DFT results

At the BEEF-vdW (VASP) level, oxygen on Mo_ML/W(110) exposed to 5 L O₂ at 300 K shows a differential O adsorption energy at the final coverage of -3.48 eV and a mean ΔE_ads per adsorbed O atom of -3.83 eV.
According to the mean of r2SCAN and BEEF-vdW, O on Rh(111) exposed to 300 L O₂ at 600 K (remark: a bulk oxide is more stable) has a differential O adsorption energy at the final coverage of -0.93 eV and a mean ΔE_ads per adsorbed O atom of -1.64 eV.
According to the mean of r2SCAN and BEEF-vdW, oxygen on Pd_ML/Pt(111) exposed to 1 L O₂ at 700 K (remark: a saddle wasn't confirmed) has a differential O adsorption energy at the final coverage of -1.26 eV and a mean ΔE_ads per adsorbed O atom of -1.25 eV.
At the BEEF-vdW (VASP) level, oxygen on Ru(0001), after 3 L of O2 at 350 K shows a differential O adsorption energy at the final coverage of -2.12 eV and a mean ΔE_ads per adsorbed O atom of -2.44 eV.
According to BEEF-vdW (VASP), O on Zr(0001) exposed to 4.33 L O₂ at 450 K has a differential O adsorption energy at the final coverage of -5.55 eV and a mean ΔE_ads per adsorbed O atom of -5.69 eV.
According to PET-MAD (a learned potential), O on Ta(110) exposed to 300 L O₂ at 600 K has a differential O adsorption energy at the final coverage of -4.82 eV and a mean ΔE_ads per adsorbed O atom of -5.61 eV.
At the BEEF-vdW (VASP) level, oxygen on W(110), after 300 L of O2 at 600 K shows a differential O adsorption energy at the final coverage of -3.25 eV and a mean ΔE_ads per adsorbed O atom of -3.70 eV.
At the the mean of r2SCAN and BEEF-vdW level, oxygen on Os(0001), after 1000 L of O2 at 250 K shows a differential O adsorption energy at the final coverage of -1.77 eV and a mean ΔE_ads per adsorbed O atom of -2.13 eV.
According to BEEF-vdW (VASP), O on Co(0001) exposed to 30 L O₂ at 400 K has a differential O adsorption energy at the final coverage of -2.04 eV and a mean ΔE_ads per adsorbed O atom of -2.31 eV.
According to the mean of r2SCAN and BEEF-vdW, oxygen on Rh_ML/Pt(111) exposed to 300 L O₂ at 600 K has a differential O adsorption energy at the final coverage of -1.60 eV and a mean ΔE_ads per adsorbed O atom of -2.01 eV.
At the r2SCAN (VASP) level, O on Ni(111) exposed to 50 L O₂ at 300 K shows a differential O adsorption energy at the final coverage of -1.40 eV and a mean ΔE_ads per adsorbed O atom of -2.24 eV.
At the r2SCAN (VASP) level, oxygen on Rh_ML/Ru(0001) exposed to 30 L O₂ at 200 K shows a differential O adsorption energy at the final coverage of -1.16 eV and a mean ΔE_ads per adsorbed O atom of -1.86 eV.
At the PET-MAD (a learned potential) level, oxygen on Pt_ML/Ru(0001) exposed to 30 L O₂ at 400 K shows a differential O adsorption energy at the final coverage of -0.79 eV and a mean ΔE_ads per adsorbed O atom of -1.25 eV.
According to the mean of r2SCAN and BEEF-vdW, oxygen on Pd(111), after 3 L of O2 at 350 K has a differential O adsorption energy at the final coverage of -1.41 eV and a mean ΔE_ads per adsorbed O atom of -1.42 eV.
At the the mean of r2SCAN and BEEF-vdW level, oxygen on Rh_ML/Ir(111) exposed to 30 L O₂ at 400 K shows a differential O adsorption energy at the final coverage of -1.51 eV and a mean ΔE_ads per adsorbed O atom of -1.74 eV.
At the r2SCAN (VASP, runs: 128) level, O on Mo(110) exposed to 114 L O₂ at 400 K shows a differential O adsorption energy at the final coverage of -3.38 eV and a mean ΔE_ads per adsorbed O atom of -4.07 eV.